DFT results

NaLuO2 [P63/mmc], -2% uniaxial strain along [1-100]
functional: HSE06+BSE
index of refraction n at a wavelength of 589 nm accounting for electron-hole attraction: 1.989

ordered Ba0.25Ca0.75S [No. 65], +4.5% shear deformation between [001] and [100]
functional: HSE06+BSE
index of refraction n at a wavelength of 589 nm accounting for electron-hole attraction: 2.422

ordered Mg0.5Zn0.5O [No. 123]
functional: HSE06+BSE
index of refraction n at a wavelength of 589 nm accounting for electron-hole attraction: 2.035

ordered Al0.8Ga0.2N [No. 71], -2.4% biaxial strain parallel to (001)
functional: HSE06+BSE
index of refraction n at a wavelength of 589 nm accounting for electron-hole attraction: 2.313

beta-NaFeO2-type MgSiN2
functional: HSE06+BSE
index of refraction n at a wavelength of 589 nm accounting for electron-hole attraction: 2.142

beta-SiC
functional: HSE06+BSE
index of refraction n at a wavelength of 589 nm accounting for electron-hole attraction: 2.758
expt.: refractive index = 2.65 (cubic, at 589 nm)

NaGaO2 [I-42d]
functional: HSE06+BSE
index of refraction n at a wavelength of 589 nm accounting for electron-hole attraction: 1.864

NaBaSF [No. 129], uniaxially strained by +3.6% along [001], zero transverse strain
functional: HSE06+BSE
index of refraction n at a wavelength of 589 nm accounting for electron-hole attraction: 2.123

ordered In0.25Al0.75N [No. 6], +2% biaxial strain parallel to (010)
functional: HSE06+BSE
index of refraction n at a wavelength of 589 nm accounting for electron-hole attraction: 2.376

YAlO3 [No. 11]
functional: HSE06+BSE
index of refraction n at a wavelength of 589 nm accounting for electron-hole attraction: 1.898
expt.: YAlO3 (Pnma): refractive index = 1.95 (298 K, Ce-activated)

ilmenite-type ZnGeO3 [No. 148], -1.2% biaxial strain parallel to (0001)
functional: HSE06+BSE
index of refraction n at a wavelength of 589 nm accounting for electron-hole attraction: 1.976

AgBS2 [No. 122]
functional: HSE06+BSE
index of refraction n at a wavelength of 589 nm accounting for electron-hole attraction: 2.846

c-BN, [001] axis strained uniaxially by +1%
functional: HSE06+BSE
index of refraction n at a wavelength of 589 nm accounting for electron-hole attraction: 2.243
expt.: unstrained BN (zincblende, F-43m): refractive index = 2.117 (nominally at 540-590 nm)

Ga2O3 [No. 160]
functional: G0W0+BSE
index of refraction n at a wavelength of 589 nm accounting for electron-hole attraction: 2.062
expt.: Ga2O3 (β, C2/m): refractive index = 1.95 (at 589 nm)

AlN
functional: HSE06+BSE
index of refraction n at a wavelength of 589 nm accounting for electron-hole attraction: 2.266
expt.: refractive index = 2.15 (at 413.3 nm)

CsSn2F5 [No. 139], using the CsPb2F5 cell parameters
functional: HSE06+BSE
index of refraction n at a wavelength of 589 nm accounting for electron-hole attraction: 2.192

ordered Hf0.75Zr0.25O2 [No. 115], -0.75% biaxial strain parallel to (100)
functional: HSE06+BSE
index of refraction n at a wavelength of 589 nm accounting for electron-hole attraction: 2.287

Na2TaBiO6 [No. 146]
functional: HSE06+BSE
index of refraction n at a wavelength of 589 nm accounting for electron-hole attraction: 2.475

CaCdO2 [No. 166]
functional: HSE06+BSE
index of refraction n at a wavelength of 589 nm accounting for electron-hole attraction: 2.174

ScF3 [No. 221]
functional: G0W0+BSE
remark: doubtful: the result may have an error that comes from the set-up or the analysis
index of refraction n at a wavelength of 589 nm accounting for electron-hole attraction: 1.417
expt.: refractive index = 1.401 (at 589 nm)

Sr2CdO3 [No. 139], at 8 GPa
functional: HSE06+BSE
index of refraction n at a wavelength of 589 nm accounting for electron-hole attraction: 2.198

Ba3HfSn2O9 [P-3m1]
functional: HSE06+BSE
index of refraction n at a wavelength of 589 nm accounting for electron-hole attraction: 2.149

La2AlGaO6 [No. 148]
functional: HSE06+BSE
index of refraction n at a wavelength of 589 nm accounting for electron-hole attraction: 2.158

orthorhombic BeSiN2 [Pna21], -0.8% biaxial strain in the (001) plane
functional: G0W0+BSE
index of refraction n at a wavelength of 589 nm accounting for electron-hole attraction: 2.116